LDA predicts that a neutral Au vacancy (site 2 of 4) in AuAgIn (P3m1) (48-atom cell) (remark: doubtful) has a near-Fermi-level density of states (DOS, window half-width ≈ 0.4 eV) of 0.287 states/eV per atom.
HSE06 gives gold-site copper in tetragonal Lu$_{2}$Au$_{2}$In (#127) (substituted fraction x = 1/12) an energy of substitution of 1.0 eV.
r²SCAN gives a neutral La vacancy in La2ScPd4Si3 (P-4m2) (30-atom cell) a near-Fermi-level density of states (DOS, window half-width ≈ 0.4 eV) of 0.572 states/eV per atom.
r²SCAN gives orthorhombic HfZr$_{3}$N$_{2}$ (#65) a near-Fermi-level density of states (DOS, window half-width ≈ 0.4 eV) of 0.438 states/eV per atom.
HSE06 predicts that a (110) slab of cubic CuAlGe (#216) (10.1 Å thin film) has a near-Fermi-level density of states (DOS, window half-width ≈ 0.2 eV) of 0.275 states/eV per atom.
HSE12 predicts that the (11-20) surface of CoAg (P3m1) (4.0 Å film) (remark: doubtful: the cells may be in different spin or electronic states, so their differences needn't come from the stated change) has a near-Fermi-level density of states (DOS, window half-width ≈ 0.2 eV) of 0.203 states/eV per atom, a spin polarization around the Fermi energy of 16.33 % and a max. atomic spin moment m$_{s}$ of 2.392 μ_B.
PBEsol gives a (111)-oriented surface of cesium hexabromouranate(IV) (Fm-3m) (thickness t = 19.1 Å) (remark: doubtful) a calculated E$_{gap}$ of 0.0 eV.
r²SCAN gives a neutral N vacancy (site 5 of 8) in InGaAl2N4 (P3m1) (48-atom cell) a mean radial displacement of the defect's first coordination shell (positive outward) of 0.018 Å and a maximum host-atom displacement of 0.191 Å.
WC gives silicon-site tin in monoclinic Bi$_{2}$Si$_{2}$O$_{7}$ (#12) (substituted fraction x = 1/6) (remark: doubtful: it includes the strain energy of another functional's geometry) an energy of substitution of 4.4 eV.
r²SCAN predicts that a neutral vacant carbon site in hexagonal ZrTiCSe (#186) (supercell size: 32 atoms) has a mean radial displacement of the defect's first coordination shell (positive outward) of 0.092 Å and a maximum host-atom displacement of 0.137 Å.
HSEsol predicts that a (110) slab of tetragonal RuPdGa$_{2}$ (#123) (8.6 Å thin film) has a near-Fermi-level density of states (DOS, window half-width ≈ 0.2 eV) of 0.281 states/eV per atom.
r²SCAN+rVV10 gives Cl substituting for O (site 2 of 2) in Ta2VO6 (P42/mnm) (1 in 24) (remark: not the ground state) a total spin magnetic moment of the cell of 11 μ_B and a max. atomic spin moment m$_{s}$ of 2.217 μ_B.